Computed values

## hydroxylated α-cristobalite SiO2(101) (single silanols, 4.9 OH/nm²), reaction O-H* + Sn(OMe)4 → O-Sn(OMe)3* + MeOH (first ligand exchange), 1.63 nm² cell
r2SCAN+rVV10 results
length of the newly formed Sn–O bond in the product: 1.97 Å